First-principles data

Si3GeSn2(100) slab (Imm2), 6.2 Å film with H-terminated surfaces by HSE06 => IP 5.01 eV
Hf3ZrGa2 (Fmm2) by PBEsol => theoretical band-gap energy 0.00 eV
Mo2CuAl5 (P4/mmm) by r²SCAN => unit-cell parameter a 3.756 Å, cell length c 8.215 Å
BaZnOS(100) slab (Cmcm), 5.9-Å-thick slab by revTPSS => CBM depth below vacuum 2.33 eV
W2MoSi6(001) slab (C222), 19.8-Å-thick slab by PBEsol => electron work function 4.28 eV
SrAg4PbO4 (C2), P replacing O (PO) (3-fold site), 1 out of 12 by PBE => energy of substitution 2.53 eV
Pt2Sn3 (P63/mmc), neutral B interstitial, 30-atom cell by PBEsol (remark: doubtful) => N(E) within ~0.4 eV of EF 0.342 states/eV per atom
BiSb3Se2Te4, 2D sheet by PBE+D3 => IP 5.11 eV
Tm2CdS4 thiospinel by LDA => mean atomic volume 23.3 Å³ per atom
Si3CGe2 (I-4m2) by PBE => N(E) within ~0.4 eV of EF 0.113 states/eV per atom
3R-WS2, 2D sheet, 1 layer thick by HSE06@PBE (remark: doubtful: the step to a band edge, which was taken from another method's bands, may not hold here) => CBM depth below vacuum 3.34 eV
TaIrSi(010) slab (Pnma), 5.7-Å-thick slab by r²SCAN (remark: doubtful: it includes the strain energy of another functional's geometry) => surface energy σ 2.99 J/m²